Computed values

HSE run on orthorhombic Cr4N in Cmmm (remark: doubtful: it relaxed to a cell whose proportions differ from the given one's by over 8%) finished: energy of formation = 0.80 eV/atom
optPBE-vdW run on trigonal RhBaAsO6 in P312, with the lattice vectors of BaRhSbO6 finished: net moment = 0.22 μB/atom